Computed values

* TiAu₂Al (P4/mmm, #123), (110) facet, 6.5-Å-thick slab: PBEsol maximum site-projected spin moment 0.251 Bohr magnetons
* Zr₂Co₂Au (P4/mbm, #127), (100) facet, 10.3-Å-thick slab: LDA (remark: doubtful: it includes the strain energy of another functional's geometry) surface energy γ 2.28 J m-2
* CrGaS₃ (Cmc2₁, #36): optB88-vdW net spin moment 0.60 μ_B/atom
* Na3Mn2SbO6 (C2/m): PBEsol maximum site-projected spin moment 4.237 Bohr magnetons
* Sc3TiN4 (Cmmm), neutral Ti vacancy, 32-atom cell: HSE06 N(E) within ~0.4 eV of E_F 0.001 states/eV per atom
* Cs4ZnCdSb2H2 (Pm): AM05 atomic volume 37.0 A^3/atom
* AgAl₅ (P3̄m1, #164), Pb-on-Al substitution (Pb_{Al}) (site 1 of 3), 1-in-20 replacement: r²SCAN substitutional energy 1.79 eV
* TiIrGe (Pnma): r²SCAN atomic volume 15.2 A^3/atom
* TiPtSe₃Te (P3m1, #156), neutral Se-on-Te antisite defect (Se_{Te}), 24-site supercell: HSE06+D3(BJ) N(E) within ~0.4 eV of E_F 0.236 states/eV per atom
* SrCo₄Ge₆ (I4̄2m, #121): HSE06 N(E) within ~0.4 eV of E_F 0.252 states/eV per atom
* LaIr₆Sn₄ (P6̄m2, #187), neutral vacant Sn site (Vac_{Sn}) (6-fold site), 33-site supercell: HISS N(E) within ~0.4 eV of E_F 0.395 states/eV per atom
* ordered Sn₀.₁₂₅Ge₀.₈₇₅ (P4̄m2, #115), neutral vacant Sn site (Vac_{Sn}), 32-atom supercell, Ge-rich conditions: PBEsol formation energy E_f 2.16 eV